Computed values

PdRuFe<sub>2</sub> [P4/mmm, No. 123], on the lattice of Fe2CoPd by DFT (LDA) → density of states within about 0.2 eV of the Fermi level 1.244 states/eV per atom, mean Fermi velocity 2.664 10⁵ m/s, spin polarisation near the Fermi level -17.30 %, largest spin moment on one atom 2.300 μB
AsRuO<sub>3</sub> [R3m, No. 160], +0.8% biaxial strain in the (0001) plane by DFT-PBE → density of states within about 0.2 eV of the Fermi level 0.613 states/eV per atom
ordered Ba<sub>0.5</sub>Ca<sub>0.5</sub>CuSe<sub>2</sub> [P4/mmm, No. 123] by DFT-r2SCAN → density of states within about 0.2 eV of the Fermi level 0.293 states/eV per atom
Sr3Ca3Au2ZnHg [Amm2], -1.2% biaxial strain in the (001) plane by DFT-PBEsol (remark: doubtful) → density of states within about 0.2 eV of the Fermi level 0.575 states/eV per atom
Cu<sub>2</sub>WTi [P4/mmm, No. 123] by DFT-PBE → density of states within about 0.2 eV of the Fermi level 1.032 states/eV per atom, mean Fermi velocity 3.342 10⁵ m/s
ordered Ge<sub>1.5</sub>Si<sub>0.5</sub>C [P3m1, No. 156] by TPSS → density of states within about 0.2 eV of the Fermi level 0.272 states/eV per atom
InNiLi<sub>2</sub> [F-43m, No. 216], +2.4% biaxial strain in the (111) plane, other dimensions held by DFT-PBE → density of states within about 0.2 eV of the Fermi level 0.475 states/eV per atom, mean Fermi velocity 6.684 10⁵ m/s
MoSnTe4 [P3m1] by DFT (LDA) → density of states within about 0.2 eV of the Fermi level 0.637 states/eV per atom
CuFeO<sub>4</sub> [Amm2, No. 38] by DFT (LDA) → density of states within about 0.2 eV of the Fermi level 0.846 states/eV per atom, spin polarisation near the Fermi level -20.58 %, largest spin moment on one atom 1.365 μB
RuOCl<sub>2</sub>, 2D form by MS2 → density of states within about 0.2 eV of the Fermi level 0.253 states/eV per atom
BaSrNb2O6 [P4/mmm], at 5 GPa by DFT-PBEsol → density of states within about 0.2 eV of the Fermi level 0.242 states/eV per atom
InNi<sub>2</sub>Sb [Pmn2<sub>1</sub>, No. 31], -1.5% uniaxial strain along [001] by DFT-r2SCAN → density of states within about 0.2 eV of the Fermi level 0.385 states/eV per atom
WGeSi [Cm, No. 8], +3% uniaxial strain along [010], other dimensions held by AM05 → density of states within about 0.2 eV of the Fermi level 0.153 states/eV per atom
PtTe<sub>2</sub> [P-3m1, No. 164] by rev-vdW-DF2 → density of states within about 0.2 eV of the Fermi level 0.419 states/eV per atom, mean Fermi velocity 5.254 10⁵ m/s
AuLa [Cmcm, No. 63] by DFT-PBE → density of states within about 0.2 eV of the Fermi level 0.760 states/eV per atom, mean Fermi velocity 4.284 10⁵ m/s
Nb<sub>2</sub>O<sub>3</sub>Se [P3m1, No. 156] by DFT (LDA) → density of states within about 0.2 eV of the Fermi level 1.012 states/eV per atom
1T-PtSe2 [P-3m1] by PBE+D3(BJ) → density of states within about 0.2 eV of the Fermi level 0.239 states/eV per atom, shear modulus (Hill average) 43.52 GPa, Young's modulus (Hill average) 108.1 GPa, elastic constant C11 192.4 GPa, elastic constant C12 62.01 GPa, elastic constant C13 42.59 GPa
TaWCo6 [P-6m2], +1.5% biaxial strain in the (0001) plane by DFT-PBE → density of states within about 0.2 eV of the Fermi level 1.032 states/eV per atom, energy relative to the unstrained cell 8.207 meV/atom, mean in-plane stress, positive in tension 7.388 GPa
WTi<sub>3</sub>C<sub>4</sub> [Pm-3m, No. 221] by revPBE → density of states within about 0.2 eV of the Fermi level 0.321 states/eV per atom
Ag<sub>4</sub>SrAsSb [R3m, No. 160], -2.4% uniaxial strain along [0001] by PBE+D4 → density of states within about 0.2 eV of the Fermi level 0.134 states/eV per atom, energy relative to the unstrained cell 2.772 meV/atom, uniaxial stress, positive in tension -1.781 GPa
NiV<sub>2</sub> [Fm-3m, No. 225], at 6 GPa by DFT (LDA) → density of states within about 0.2 eV of the Fermi level 1.674 states/eV per atom, mean Fermi velocity 2.656 10⁵ m/s
V<sub>2</sub>S<sub>5</sub> [Cmmm, No. 65] by DFT-PBEsol → density of states within about 0.2 eV of the Fermi level 0.534 states/eV per atom, spin polarisation near the Fermi level 17.74 %, largest spin moment on one atom 0.497 μB
CuAu<sub>2</sub>Fe [C2/m, No. 12], at 3 GPa by DFT-PBEsol → density of states within about 0.2 eV of the Fermi level 0.702 states/eV per atom, spin polarisation near the Fermi level -62.53 %, largest spin moment on one atom 2.834 μB
fluorite-type SnO2 [Fm-3m] by DFT (LDA) (remark: doubtful) → density of states within about 0.2 eV of the Fermi level 0.010 states/eV per atom